Computed values

At the r2SCAN on r2SCAN+rVV10 geometries level, a surface Ru atom (bonded to 9 Ru, and to S of the adsorbate; 0.2 Å above the adsorbate-free surface's top heavy atom) beside reacted SF6 (split into F3S (on Ru) and 3 × F (on Ru)) on Ru(0001) (clean surface) (surface coverage 0.99 nm⁻²) (remark: other products may be lower) shows a Bader charge of Ru (ground state) of -0.01 e and a Bader charge of Ru (with the core hole, counting its charge) of -0.32 e.
At the r2SCAN on r2SCAN+rVV10 geometries level, a surface Ru atom (bonded to 6 Al and 4 Ru, and to 2 C of the adsorbate; 0.2 Å above the adsorbate-free surface's top heavy atom) beside intact adsorbed NiCp2 on clean (110)-oriented RuAl surface (surface coverage 1.00 nm⁻²) (remark: partly dissociated, with a bond stretched by over 18%) shows a Bader charge of Ru (ground state) of -1.27 e and a Bader charge of Ru (with the core hole, counting its charge) of -1.20 e.